Calculated properties

Calculations on PbZrO$_3$(100) (Pbam) on top of Ba$_3$Nb$_2$O$_8$(01$\bar{1}$2) (R$\bar{3}$m) with r2SCAN+rVV10 with HSE06 band edges yield a valence band lineup (film measured from the substrate) of 1.31 eV and a conduction band lineup (film measured from the substrate) of -1.35 eV.
With r2SCAN+rVV10 with HSE06 band edges, we obtain for I-4 ZnIn2Te4(100) on C2/m Al2O3(100) a valence band lineup (film measured from the substrate) of 2.10 eV and a conduction band lineup (film measured from the substrate) of -3.09 eV.
With r2SCAN+rVV10 with HSE06 band edges, we obtain for MgTe$_2$(100) (Pa$\bar{3}$) on top of Ga$_3$PO$_7$(11$\bar{2}$0) (R3m) a valence band lineup (film measured from the substrate) of 3.75 eV and a conduction band lineup (film measured from the substrate) of 0.03 eV.
With r2SCAN+rVV10 with HSE06 band edges, we obtain for P42/mnm Bi2MgO6(101) on Cmc21 Zn2PN3(100) a valence band lineup (film measured from the substrate) of -1.02 eV and a conduction band lineup (film measured from the substrate) of -4.16 eV.
With r2SCAN+rVV10 with dielectric-dependent hybrid r2SCAN band edges, we obtain for AlInP$_2$(112) (P$\bar{4}$m2) [zincblende (110)] on top of Si(110) (Fd$\bar{3}$m), coincidence cell 2 (remark: not checked against measurements) a valence band lineup (film measured from the substrate) of -0.62 eV and a conduction band lineup (film measured from the substrate) of 0.64 eV.
Calculations on CdGeAs$_2$(110) (I$\bar{4}$2d) on top of CdS(110) (F$\bar{4}$3m) with HSE06 (remark: not checked against measurements) yield a valence band lineup (film measured from the substrate) of 1.38 eV and a conduction band lineup (film measured from the substrate) of -0.27 eV.
Calculations on Si$_3$Ge(110) (P$\bar{4}$m2) [diamond structure (100)] on top of ZnSnP$_2$(100) (I$\bar{4}$2d) with HSE06 (remark: not checked against measurements) yield a valence band lineup (film measured from the substrate) of -0.06 eV and a conduction band lineup (film measured from the substrate) of -0.94 eV.
With r2SCAN+rVV10 with HSE06 band edges, we obtain for Mg$_2$V$_2$O$_7$(001) (P$\bar{1}$) on top of Y$_3$Al$_5$O$_{12}$(110) (Ia$\bar{3}$d) a valence band lineup (film measured from the substrate) of -1.36 eV and a conduction band lineup (film measured from the substrate) of -3.39 eV.
With r2SCAN+rVV10 with HSE06 band edges, we obtain for CdTe(111)B (F$\bar{4}$3m) on top of Mg$_4$Ta$_2$O$_9$(0001) (P$\bar{3}$c1) a valence band lineup (film measured from the substrate) of 2.07 eV and a conduction band lineup (film measured from the substrate) of -2.53 eV.
With r2SCAN+rVV10 with dielectric-dependent hybrid r2SCAN band edges, we obtain for GaSb(100) (F$\bar{4}$3m) on top of CuInTe$_2$(001) (I$\bar{4}$2d), coincidence cell 2 (remark: not checked against measurements) a valence band lineup (film measured from the substrate) of 0.00 eV and a conduction band lineup (film measured from the substrate) of -0.21 eV.
Calculations on P63mc ZnS(10-10) [4H polytype] on Fm-3m NaBr(110) with r2SCAN+rVV10 with HSE06 band edges yield a valence band lineup (film measured from the substrate) of 1.19 eV and a conduction band lineup (film measured from the substrate) of -0.70 eV.
With r2SCAN+rVV10 with HSE06 band edges, we obtain for MnS(100) (Fm$\bar{3}$m) on top of Sr$_3$GeO(010) (Pnma) a valence band lineup (film measured from the substrate) of -1.89 eV and a conduction band lineup (film measured from the substrate) of 0.28 eV.
With r2SCAN+rVV10 with HSE06 band edges, we obtain for CaO$_2$(001) (I4/mmm) on top of GeTe(100) (Fm$\bar{3}$m) a valence band lineup (film measured from the substrate) of -2.06 eV and a conduction band lineup (film measured from the substrate) of 2.77 eV.
Calculations on AlGaN$_2$(100) (Pmc2$_1$) [wurtzite (11-20)] on top of MgTi$_2$O$_5$(110) (Cmcm) with r2SCAN+rVV10 with HSE06 band edges yield a valence band lineup (film measured from the substrate) of 1.92 eV and a conduction band lineup (film measured from the substrate) of 1.86 eV.
Calculations on CdZnTe$_2$(100) (P$\bar{4}$m2) [zincblende (110)] on top of CuGaSe$_2$(110) (I$\bar{4}$2d) with r2SCAN+rVV10 with HSE06 band edges yield a valence band lineup (film measured from the substrate) of -0.09 eV and a conduction band lineup (film measured from the substrate) of 0.07 eV.
Calculations on Tl₂PtCl₆(110) (Fm3̄m) on top of SrIn₂O₄(001) (Pnma) with r2SCAN+rVV10 with HSE06 band edges yield a valence band lineup (film measured from the substrate) of -0.47 eV and a conduction band lineup (film measured from the substrate) of -1.39 eV.
With r2SCAN+rVV10 with HSE06 band edges, we obtain for Ia-3 Y2O3(110) on Fm-3m MgO(100) a valence band lineup (film measured from the substrate) of -0.06 eV and a conduction band lineup (film measured from the substrate) of -1.07 eV.
With r2SCAN+rVV10 with HSE06 band edges, we obtain for GdTaO$_4$(010) (P2/c) on top of MgAl$_2$Se$_4$(0001) (R$\bar{3}$m) (remark: 4f levels left out) a valence band lineup (film measured from the substrate) of -3.06 eV and a conduction band lineup (film measured from the substrate) of 0.58 eV.
With r2SCAN+rVV10 with HSE06 band edges, we obtain for Fm-3m MgO(100) on P63/mmc YSF(10-10) a valence band lineup (film measured from the substrate) of 0.17 eV and a conduction band lineup (film measured from the substrate) of 3.33 eV.
With r2SCAN+rVV10 with HSE06 band edges, we obtain for Bi$_2$Se$_3$O$_{10}$(100) (C2/c) on top of Sb$_2$S$_3$(101) (Pnma) a valence band lineup (film measured from the substrate) of -2.12 eV.
With r2SCAN+rVV10 with HSE06 band edges, we obtain for Cu$_3$AsS$_4$(010) (Pmn2$_1$) on top of GaS(0001) (P6$_3$/mmc) a valence band lineup (film measured from the substrate) of 1.10 eV and a conduction band lineup (film measured from the substrate) of -0.21 eV.
With r2SCAN+rVV10 with HSE06 band edges, we obtain for LaYO$_3$(001) (Pnma) on top of SiC(110) (F$\bar{4}$3m) a valence band lineup (film measured from the substrate) of -1.68 eV and a conduction band lineup (film measured from the substrate) of 2.46 eV.
Calculations on P63/mmc BN(0001) on F-43m InP(110) with r2SCAN+rVV10 with HSE06 band edges yield a valence band lineup (film measured from the substrate) of -1.07 eV and a conduction band lineup (film measured from the substrate) of 3.06 eV.
Calculations on AlP(110) (F$\bar{4}$3m) on top of CdZnTe$_2$(100) (P$\bar{4}$m2) [zincblende (110)] with r2SCAN+rVV10 with HSE06 band edges yield a valence band lineup (film measured from the substrate) of -0.79 eV and a conduction band lineup (film measured from the substrate) of -0.06 eV.